Simulation summary

Ir(CH2CHCH2)3* + O* → Ir(CH2CHCH2)2* + CH2CH(CH2)O* on Ir(100) by RPBE//rev-vdW-DF2 (remark: only an estimate, as no saddle converged) → activation barrier from the separately adsorbed reactants 0.20 eV